DFT results

Calculations on a substitutional phosphorus impurity at the selenium site in hexagonal Zr$_5$Sb$_3$Se (P6$_3$/mcm) (1 of 4 replaced) with r2SCAN+rVV10+SOC (remark: doubtful: it includes the strain energy of another functional's geometry) yield a ΔE$_{sub}$ of -0.46 eV.

Calculations on Cd substituting for Pd in La2Ir3PdAl4 (P-4m2) (1 in 4) with DFT (r2SCAN) yield a ΔE$_{sub}$ of 2.04 eV.

With optB88-vdW, we obtain for Cu substituting for Pd in CaPdAl6 (P4/mmm) (1 in 4) (remark: doubtful: it includes the strain energy of another functional's geometry) a ΔE$_{sub}$ of 1.43 eV.

Calculations on a substitutional silver impurity at the silicon site in wurtz-stannite Cu$_2$MgSiSe$_4$ (1 of 4 replaced) with DFT (PBEsol) yield a ΔE$_{sub}$ of 2.28 eV.

With PET-OMAD-S (machine-learned potential), we obtain for a substitutional antimony impurity at the aluminum site (site 1 of 2) in D022 tantalum trialuminide (1 of 27 replaced) a ΔE$_{sub}$ of 1.68 eV.

Calculations on a substitutional chlorine impurity at the nitrogen site in pyrite-type SiN$_2$ (1 of 16 replaced) with DFT (PBEsol) yield a ΔE$_{sub}$ of 6.69 eV.

Calculations on O substituting for Br in vacancy-ordered double perovskite Cs2TeBr6 (Fm-3m) (1 in 24) with hybrid DFT (HSE06) (remark: doubtful: it includes the strain energy of another functional's geometry) yield a ΔE$_{sub}$ of 1.12 eV.

Calculations on As substituting for Ge in GeBiTe3 (P-1) (1 in 6) with DFT-LDA (remark: doubtful: it includes the strain energy of another functional's geometry) yield a ΔE$_{sub}$ of 0.22 eV.

With DFT-LDA, we obtain for a substitutional iridium impurity at the aluminum site in beta1-AlCu$_3$ (1 of 8 replaced) (remark: doubtful: it includes the strain energy of another functional's geometry) a ΔE$_{sub}$ of 1.32 eV.

With PET-OMat-S (machine-learned potential), we obtain for a substitutional palladium impurity at the copper site in hexagonal CuNiCo$_4$ (P$\bar{6}$) (1 of 6 replaced) a ΔE$_{sub}$ of -0.12 eV.

Calculations on a substitutional arsenic impurity at the silicon site (site 2 of 4) in monoclinic SnSi$_4$ (C2/c) (1 of 24 replaced) with DFT (r2SCAN) (remark: doubtful) yield a ΔE$_{sub}$ of 0.17 eV.

With r2SCAN+SOC, we obtain for a substitutional bismuth impurity at the selenium site (next to 6 Pb) in monoclinic SnPb$_4$S$_3$Se$_2$ (Cm) (1 of 6 replaced) (remark: doubtful: it includes the strain energy of another functional's geometry) a ΔE$_{sub}$ of 2.13 eV.

Calculations on a substitutional gallium impurity at the germanium site (site 3 of 3) in orthorhombic Ge$_3$Si (Pmc2$_1$) (1 of 24 replaced) with DFT (r2SCAN) yield a ΔE$_{sub}$ of 0.24 eV.

Calculations on a substitutional selenium impurity at the phosphorus site (9-fold site) in hexagonal Ru$_6$CaP$_4$ (P$\bar{6}$m2) (1 of 12 replaced) with OFR2 (remark: doubtful: it includes the strain energy of another functional's geometry) yield a ΔE$_{sub}$ of 2.02 eV.

Calculations on a substitutional copper impurity at the palladium site in orthorhombic Pd$_2$LaGe (Pnma) (1 of 16 replaced) with PET-MAD-S 1.6 (machine-learned potential) yield a ΔE$_{sub}$ of 1.10 eV.

With rMS-RPBEl, we obtain for a substitutional silicon impurity at the aluminum site (next to 2 As and 2 P) in triclinic Al$_2$In$_6$P$_5$As$_3$ (P1) (1 of 4 replaced) (remark: doubtful: it includes the strain energy of another functional's geometry) a ΔE$_{sub}$ of 1.88 eV.

Calculations on a substitutional vanadium impurity at the titanium site in tetragonal dititanium carbide (Ti$_2$C) (I4$_1$/amd) (1 of 16 replaced) with DFT-LDA (remark: doubtful: it includes the strain energy of another functional's geometry) yield a ΔE$_{sub}$ of 0.51 eV.

Calculations on Cd substituting for Au (4-fold site) in La2PdAu3Ge4 (C222) (1 in 9) with DFT (PBEsol) yield a ΔE$_{sub}$ of 0.55 eV.

With DFT-LDA, we obtain for a substitutional chlorine impurity at the sulfur site (4-fold site) in monoclinic NiScLaS$_3$ (P2$_1$/m) (1 of 12 replaced) (remark: doubtful: it includes the strain energy of another functional's geometry) a ΔE$_{sub}$ of 0.70 eV.

Calculations on Co substituting for Cr in Rb2CrH5 (P4/mmm) (1 in 4) with DFT (r2SCAN) (remark: not the ground state) yield a ΔE$_{sub}$ of 0.30 eV.

With DFT (r2SCAN), we obtain for a substitutional tantalum impurity at the vanadium site (site 2 of 3) in rhombohedral Ni$_3$RuV$_3$Si$_5$ (R3m) (1 of 9 replaced) a ΔE$_{sub}$ of 0.00 eV.

Calculations on a substitutional silver impurity at the copper site (site 2 of 2) in tetragonal ZnCu$_3$ (I4/mmm) (1 of 24 replaced) with PET-OMat-S (machine-learned potential) yield a ΔE$_{sub}$ of 0.35 eV.

With r2SCAN+SOC, we obtain for a substitutional barium impurity at the yttrium site (15-fold site) in Mn5Si3-type Y$_5$Si$_3$ (1 of 20 replaced) a ΔE$_{sub}$ of 1.76 eV.

Calculations on a substitutional gallium impurity at the nitrogen site in cubic silver tetracyanoborate (AgBC$_4$N$_4$) (P$\bar{4}$3m) (1 of 16 replaced) with hybrid DFT (HSE06) yield a ΔE$_{sub}$ of 3.84 eV.